Simulation summary

ZrRu17 (C2/m) (two solute atoms near each other) was studied in r²SCAN, where its shortest Zr···Zr pair distance d_min equals 2.880 angstrom.
Ba7ZrCa4Au4 (Cm) (pair in the middle configuration) was studied in r²SCAN, where its shortest Zr···Zr pair distance d_min equals 6.674 angstrom.
Within r²SCAN, La5ZrZn6Sn6 (P31m) (close pair) is found to have a shortest Zr···Zr pair distance d_min of 3.982 angstrom.
Within r²SCAN, ZrV7C4S4 (C2/m) (two solute atoms near each other) is found to have a shortest Zr···Zr pair distance d_min of 3.002 angstrom.
Within r²SCAN, ZrSc7Pt4Zn2 (R-3m) (widely separated impurity pair) is found to have a shortest Zr···Zr pair distance d_min of 5.606 angstrom.